First-principles data

We ran PBE on Ga2AlInO6 (space group R3) and found that its formation energy referenced to the R-3 phases of GaAlO3 and GaInO3 is 28.96 meV atom⁻¹.